| compound | space group | case | theory | remark | result |
|---|---|---|---|---|---|
| inverse spinel Zn₂SnO₄ | P4₁22, no. 91 | substitutional boron on the tin site | r2SCAN | the spin is unsure | unpaired electrons (charge +2) 1; unpaired electrons (charge 0) 1; unpaired electrons (charge -1) 0.0; local moment on the B atom (charge +2, in its PAW sphere) -0.01 μB |
| InAl₃As₄ | P4̄3m, no. 215 | substitutional tin on the arsenic site, ordered phase of the alloy | r2SCAN | the spin is unsure | unpaired electrons (charge 0) 1; unpaired electrons (charge -1) 0.0 |
| Al₂SbAs | P4̄m2, no. 115 | substitutional rhodium on the aluminum site, ordered phase of the alloy | r2SCAN+rVV10 | the spin is unsure | unpaired electrons (charge +2) 0.0; unpaired electrons (charge +1) 1; unpaired electrons (charge 0) 0.0; unpaired electrons (charge -1) 1; local moment on the Rh atom (charge +1, in its PAW sphere) 0.31 μB; local moment on the Rh atom (charge -1, in its PAW sphere) 0.52 μB |
| HfO₂ | P4₂/nmc, no. 137 | substitutional vanadium on the hafnium site | r2SCAN | a lower state may be missing | unpaired electrons (charge -4) 3 |
| Al₇BN₈ | Cm, no. 8 | substitutional gold on the boron site, ordered phase of the alloy | r2SCAN | the spin is unsure | unpaired electrons (charge +2) 2; unpaired electrons (charge -1) 1; unpaired electrons (charge -2) 0.0; local moment on the Au atom (charge +2, in its PAW sphere) 0.39 μB; local moment on the Au atom (charge -1, in its PAW sphere) 0.34 μB |
| MgAl2O4 spinel | Fd-3m | Mn on Mg's site | r2SCAN | - | unpaired electrons (charge +3) 2; unpaired electrons (charge +2) 3; unpaired electrons (charge +1) 4; unpaired electrons (charge 0) 5; local moment on the Mn atom (charge +3, in its PAW sphere) 1.79 μB; local moment on the Mn atom (charge +2, in its PAW sphere) 2.80 μB |
| tetragonal PbTiO3 | P4mm | Mn on Ti's site | r2SCAN | - | unpaired electrons (charge +1) 2; unpaired electrons (charge 0) 3; unpaired electrons (charge -1) 4; unpaired electrons (charge -2) 5; local moment on the Mn atom (charge +1, in its PAW sphere) 2.14 μB; local moment on the Mn atom (charge 0, in its PAW sphere) 2.71 μB |
| GaSb-I | - | substitutional bismuth on the gallium site | r2SCAN+rVV10 | - | unpaired electrons (charge +2) 0.0; unpaired electrons (charge +1) 1; unpaired electrons (charge 0) 0.0; local moment on the Bi atom (charge +1, in its PAW sphere) 0.00 μB |
| MgZn3Se4 | P-43m | B on Se's site, an ordered alloy | r2SCAN | the spin is unsure | unpaired electrons (charge +5) 0.0; unpaired electrons (charge +3) 0.0; unpaired electrons (charge 0) 1; unpaired electrons (charge -2) 1 |
| beta-Si₃N₄ | P6₃/m, no. 176 | boron interstitial defect | r2SCAN | the spin is unsure; a lower state may be missing | unpaired electrons (charge -4) 1; local moment on the B atom (charge -4, in its PAW sphere) 0.31 μB |
| rhombohedral YOF | - | substitutional barium on the yttrium site | r2SCAN | - | unpaired electrons (charge +1) 0.0; unpaired electrons (charge 0) 1; unpaired electrons (charge -1) 0.0 |
| sphalerite ZnSe | - | manganese interstitial defect | r2SCAN | a lower state may be missing | unpaired electrons (charge +2) 5; unpaired electrons (charge +1) 4; local moment on the Mn atom (charge +2, in its PAW sphere) 4.24 μB; local moment on the Mn atom (charge +1, in its PAW sphere) 3.79 μB |
| Al8SbAs7 | F-43m | K on Al's site, an ordered alloy, on the 16e site with 4 As neighbours at a mean 2.48 Å | r2SCAN | the spin is unsure | unpaired electrons (charge 0) 2; unpaired electrons (charge -1) 1; unpaired electrons (charge -2) 0.0; local moment on the K atom (charge 0, in its PAW sphere) 0.06 μB |
| c-In₂O₃ | - | substitutional arsenic on the oxygen site | r2SCAN | - | unpaired electrons (charge +7) 0.0 |
| Ga3AlP4 | P-43m | Sn on P's site, an ordered alloy | r2SCAN | the spin is unsure | unpaired electrons (charge +1) 2; unpaired electrons (charge 0) 1; unpaired electrons (charge -1) 0.0; local moment on the Sn atom (charge +1, in its PAW sphere) 0.45 μB; local moment on the Sn atom (charge 0, in its PAW sphere) 0.23 μB |